Relaxed structures from a DFT study of interstitial H in amorphous In-Zn oxide (In:Zn = 5:1)

They can include metastable forms and reference structures, such as a clean host or a free molecule. Learned potentials proposed many of the starting structures, and made any amorphous part.

A periodic cell (HIn60O102Zn12, charge -1), relaxed in r2SCAN:
175
Lattice="13.2354 0 0 0 13.2354 0 0 0 13.2354" pbc="T T T"
O 10.924 2.997 0.096
O 3.353 4.369 0.107
Zn 0.011 6.341 0.324
In 6.81 6.245 0.407
O 0.724 11.694 0.513
In 7.634 13.111 0.603
O 8.31 1.863 0.673
In 12.878 3.044 0.773
O 4.822 6.922 0.849
O 9.01 8.516 0.822
O 11.257 10.458 0.868
O 5.588 12.892 1.047
O 6.675 4.178 1.104
In 4.01 8.898 1.089
O 11.194 6.215 1.166
O 0.085 1.026 1.258
Zn 4.857 3.659 1.336
O 1.578 6.314 1.339
In 11.119 8.432 1.271
O 3.496 2.232 1.495
In 12.068 12.349 1.475
O 3.908 10.917 1.62
O 1.661 9.355 1.716
O 6.279 9.377 1.762
Zn 2.403 4.67 1.863
In 1.864 11.355 2.344
O 10.466 0.008 2.431
In 7.817 2.986 2.436
O 0.916 3.581 2.392
O 7.787 12.015 2.404
In 4.536 0.832 2.616
O 6.999 6.675 2.554
In 8.072 8.517 2.636
O 2.67 13.16 2.717
In 1.59 1.629 2.812
O 11.461 3.54 2.818
In 5.832 11.205 2.756
O 4.108 4.731 2.857
In 1.314 7.606 2.873
In 10.518 5.511 2.998
O 12.375 8.138 3.008
In 4.968 6.558 3.075
O 3.521 8.027 3.175
O 13.134 11.79 3.282
O 5.929 2.369 3.372
O 8.742 4.543 3.442
In 10.817 1.692 3.567
O 9.512 7.313 3.74
O 8.704 1.7 3.87
In 9.307 12.146 3.855
O 10.478 10.441 4.048
O 13.029 1.615 4.097
In 12.543 9.946 4.177
O 5.423 12.877 4.166
O 3.084 2.08 4.346
In 12.976 3.826 4.339
O 7.803 9.642 4.319
Zn 4.348 3.507 4.373
O 0.95 5.744 4.355
O 2.406 11.145 4.519
H 3.084 11.838 4.463
In 7.891 6.052 4.599
O 5.091 10.179 4.598
O 1.112 8.607 4.746
In 6.956 1.044 4.791
O 11.444 5.413 4.898
In 3.172 9.216 4.913
O 5.89 6.708 5.043
O 10.76 0.195 5.198
In 12.875 13.039 5.182
In 12.734 7.047 5.262
In 9.614 9.037 5.347
O 7.856 12.463 5.473
In 6.34 8.731 5.605
O 3.843 4.81 5.713
Zn 5.701 11.631 5.801
O 11.626 8.641 5.896
O 13.003 11.063 5.939
Zn 2.283 1.813 6.047
O 8.238 7.684 6.14
O 11.262 3.01 6.188
O 0.902 3.39 6.177
In 1.872 5.262 6.221
O 1.355 0.158 6.332
Zn 10.174 4.596 6.275
O 6.396 2.299 6.366
O 8.171 4.918 6.397
O 4.096 8.234 6.528
In 10.248 1.291 6.933
In 4.785 6.188 6.949
O 6.689 10.133 7.042
In 1.749 11.461 6.97
O 0.236 6.349 7.11
O 9.832 10.293 7.304
In 8.099 11.643 7.442
In 11.979 10.043 7.474
O 5.597 12.525 7.545
In 5.247 1.276 7.733
O 3.338 2.006 7.733
In 12.812 2.866 7.773
In 7.215 3.62 7.849
O 12.111 0.897 7.861
O 10.291 5.725 7.922
In 8.351 6.641 7.896
Zn 3.403 9.464 7.913
O 2.871 5.733 8.04
O 9.054 0.085 8.108
O 9.195 2.838 8.217
O 6.19 7.179 8.211
O 5.293 4.52 8.466
O 13.196 11.357 8.559
In 12.097 6.375 8.659
Zn 6.622 9.186 8.814
O 11.539 8.522 8.934
O 2.804 12.292 8.986
In 3.322 3.815 9.052
O 1.219 2.831 9.167
Zn 4.744 11.802 9.207
O 6.583 1.887 9.264
O 12.113 4.185 9.337
O 4.841 9.862 9.269
O 7.884 5.137 9.361
O 8.383 8.076 9.449
In 9.669 9.745 9.44
In 2.182 0.967 9.519
O 2.243 8.98 9.461
O 7.784 10.825 9.463
In 9.918 4.294 9.648
In 2.143 6.888 9.629
In 11.903 12.976 9.63
In 8.662 1.348 9.739
In 5.973 5.977 9.982
In 1.367 11.034 10.104
O 10.626 11.432 10.237
O 0.155 6.744 10.26
O 10.717 1.297 10.383
O 3.689 2.173 10.403
O 4.188 7.062 10.517
O 0.595 13.16 10.587
O 2.381 4.997 10.684
Zn 5.524 1.258 10.862
In 0.498 4.009 10.87
O 10.562 6.009 10.876
Zn 7.37 11.97 10.935
O 5.445 12.534 10.911
In 12.193 8.345 10.994
In 3.919 9.161 11.036
O 8.906 3.112 11.171
O 13.158 10.134 11.307
In 8.915 7.237 11.392
O 10.185 8.97 11.478
O 8.115 0.436 11.596
O 2.672 10.78 11.765
O 5.857 5.165 11.87
O 7.029 7.755 12.072
O 1.057 2.47 12.298
In 10.426 11.055 12.297
In 10.019 1.414 12.391
In 7.22 3.468 12.373
In 3.681 6.127 12.397
O 2.969 0.32 12.455
O 5.546 2.243 12.485
O 5.197 10.001 12.517
In 3.33 2.395 12.556
O 12.794 4.759 12.602
O 2.799 8.155 12.614
In 0.896 0.271 12.655
O 8.228 11.28 12.66
In 10.604 4.953 12.767
O 8.594 5.51 12.764
In 4.26 11.958 12.8
O 11.221 12.962 12.807
O 12.713 8.098 13.046
In 1.081 9.667 12.973
In 7.194 9.546 13.098

A periodic cell (HIn60O102Zn12, charge -1), relaxed in HSE06:
175
Lattice="13.2354 0 0 0 13.2354 0 0 0 13.2354" pbc="T T T"
O 10.932 3.003 0.095
O 3.359 4.391 0.087
Zn 0 6.334 0.325
In 6.831 6.251 0.415
O 0.726 11.694 0.506
In 7.633 13.103 0.603
O 8.312 1.838 0.687
In 12.893 3.019 0.731
O 4.844 6.936 0.845
O 11.276 10.455 0.845
O 9.039 8.559 0.866
O 5.595 12.892 1.03
O 6.688 4.178 1.084
In 4.023 8.907 1.081
O 0.089 1.015 1.231
O 11.185 6.207 1.188
Zn 4.863 3.683 1.337
In 11.137 8.437 1.26
O 1.546 6.318 1.372
O 3.512 2.251 1.486
In 12.064 12.345 1.463
O 3.923 10.919 1.607
O 1.679 9.368 1.698
Zn 2.394 4.674 1.844
O 6.293 9.39 1.774
In 1.875 11.364 2.326
In 7.81 2.982 2.428
O 0.9 3.565 2.356
O 7.789 12.017 2.403
O 6.995 6.684 2.547
O 10.509 13.216 2.502
In 4.541 0.832 2.581
In 8.077 8.506 2.649
O 2.669 13.178 2.672
In 1.584 1.634 2.81
O 4.109 4.758 2.844
In 5.834 11.211 2.752
O 11.435 3.529 2.873
In 1.311 7.64 2.86
In 10.504 5.494 3.013
O 12.38 8.172 2.993
In 4.975 6.575 3.069
O 3.531 8.037 3.161
O 5.928 2.357 3.347
O 13.14 11.768 3.267
O 8.709 4.557 3.421
In 10.806 1.684 3.598
O 9.497 7.291 3.763
O 8.696 1.705 3.857
In 9.303 12.127 3.859
O 13.037 1.613 4.088
O 10.478 10.443 4.091
O 5.431 12.886 4.136
In 12.538 9.942 4.181
O 3.046 2.094 4.347
In 12.977 3.823 4.333
O 7.826 9.618 4.327
Zn 4.292 3.527 4.353
O 0.932 5.715 4.376
H 3.106 11.809 4.439
O 2.427 11.121 4.465
In 7.888 6.05 4.611
O 5.109 10.181 4.597
O 1.124 8.586 4.735
In 6.957 1.046 4.771
O 11.441 5.418 4.902
In 3.185 9.213 4.899
O 5.901 6.729 5.033
In 12.876 13.016 5.131
O 10.78 0.216 5.234
In 12.745 7.035 5.27
In 9.628 9.005 5.347
O 7.859 12.467 5.467
In 6.357 8.745 5.605
O 3.823 4.85 5.698
Zn 5.707 11.644 5.797
O 11.639 8.629 5.894
O 12.993 11.056 5.932
Zn 2.252 1.801 6.055
O 11.256 3.008 6.242
O 0.879 3.391 6.192
In 1.855 5.249 6.234
O 8.242 7.686 6.161
O 1.333 0.133 6.294
Zn 10.19 4.608 6.298
O 6.417 2.284 6.36
O 8.176 4.921 6.4
O 4.093 8.242 6.515
In 4.769 6.205 6.935
In 10.276 1.282 6.976
O 6.705 10.15 7.035
In 1.729 11.459 6.972
O 0.223 6.339 7.116
O 9.849 10.283 7.317
In 8.14 11.63 7.424
In 11.983 10.04 7.472
O 5.526 12.543 7.523
In 5.242 1.29 7.712
O 3.338 2.016 7.728
In 12.806 2.872 7.794
In 7.221 3.612 7.838
O 12.107 0.917 7.941
In 8.343 6.638 7.904
Zn 3.393 9.463 7.913
O 2.865 5.733 8.037
O 10.286 5.733 7.951
O 9.031 0.095 8.102
O 9.189 2.837 8.246
O 6.179 7.166 8.203
O 5.281 4.509 8.447
O 13.19 11.346 8.566
In 12.095 6.375 8.666
Zn 6.625 9.204 8.806
O 11.539 8.527 8.936
In 3.312 3.807 9.042
O 2.777 12.314 9.007
O 6.572 1.883 9.242
O 1.213 2.817 9.172
Zn 4.719 11.808 9.193
O 7.867 5.129 9.345
O 4.84 9.865 9.274
O 12.117 4.188 9.352
In 9.677 9.737 9.447
O 7.81 10.828 9.449
In 2.17 0.973 9.545
O 8.384 8.071 9.453
O 2.259 8.959 9.475
In 2.143 6.878 9.632
In 8.65 1.346 9.744
In 9.906 4.297 9.656
In 11.901 12.971 9.677
In 5.95 5.948 9.946
In 1.377 11.031 10.095
O 0.151 6.771 10.245
O 10.65 11.406 10.266
O 10.684 1.265 10.416
O 3.673 2.177 10.402
O 4.19 7.053 10.521
O 0.591 13.155 10.62
O 2.368 4.989 10.655
Zn 5.527 1.256 10.853
In 0.505 4.002 10.867
O 10.541 5.978 10.89
Zn 7.354 11.965 10.923
O 5.434 12.53 10.9
In 12.202 8.365 10.988
In 3.92 9.158 11.033
O 8.888 3.116 11.178
O 13.207 10.111 11.299
In 8.92 7.232 11.387
O 10.19 8.955 11.476
O 8.082 0.438 11.585
O 2.684 10.78 11.758
O 5.88 5.196 11.853
O 7.074 7.77 12.12
O 1.078 2.467 12.289
In 10.383 11.054 12.316
In 9.985 1.431 12.405
In 7.209 3.497 12.355
In 3.729 6.143 12.399
O 3.007 0.329 12.473
O 5.547 2.279 12.452
O 5.203 9.992 12.514
In 3.349 2.409 12.553
O 12.797 4.748 12.594
O 2.825 8.156 12.621
In 0.957 0.261 12.672
O 8.205 11.277 12.659
In 10.607 4.957 12.784
O 8.607 5.524 12.774
In 4.276 11.947 12.786
O 11.103 12.957 12.866
O 12.714 8.094 13.036
In 1.097 9.665 12.968
In 7.194 9.55 13.125
